Calculated properties

MnC18N5H16O4 (space group P-1) by DFT-HSE06 -> me* 2.42 m_e
C4H12F4O2S2Pb2 (space group P-1), at 4.5 GPa by DFT-HSE06 (remark: doubtful) -> me* 1.63 m_e
CaAg2SnS4 (space group I-42m) by PBEsol+D3 -> me* 0.22 m_e
Bi2Te3 (space group P-3m1), +2% (0001) biaxial strain, out-of-plane dimension fixed by mBEEF -> me* 0.13 m_e; vs expt.: unstrained Bi2Te3 (tetradymite, R-3m): electron mass = 0.58 m_e (density-of-states)
K4MgAsP (space group R3m) by DFT-r2SCAN -> me* 0.24 m_e
Ca4Bi2O (space group I4/mmm), +0.5% uniaxial strain along [100] by DFT-HSE06 -> me* 0.24 m_e
hexagonal La2O3 by WC (remark: doubtful) -> me* 1.34 m_e
ordered Mg0.2Zn0.8S0.2Te0.8 (space group I-4m2), +4.5% strain along [110], no Poisson relaxation by DFT-r2SCAN -> me* 0.14 m_e
CsGaBr6 (space group P1) by WC (remark: doubtful) -> me* 2.34 m_e
ordered Cs0.5K0.5AuCl4 (space group C2), sheared by +3% between the [010] and [001] axes by WC (remark: doubtful) -> me* 7.13 m_e
BeTe (space group F-43m) by mBJ -> me* 0.40 m_e
As2OS2 (space group C2/m) by r2SCAN+D4 -> me* 0.47 m_e
CIN (space group R3m), at 2 GPa by r2SCAN+D3(BJ) -> me* 0.83 m_e
AgCuAl2S4 (space group I-42m), at 15 GPa by DFT-HSE06 -> me* 0.45 m_e
θ-Al2O3 (space group C2/m) by BEEF-vdW -> me* 0.38 m_e
C16H11ClO (space group P1) by r2SCAN+D3(BJ)-ATM (remark: doubtful) -> me* 6.01 m_e